Calculated properties

LaLu<sub>3</sub>S<sub>4</sub>F<sub>4</sub> (Imm2, orthorhombic)
functional: HSE
remark: doubtful: it includes the strain energy of another functional's geometry
energy of mixing from LaSF and LuSF in the P63/mmc structure: 19.10 meV/atom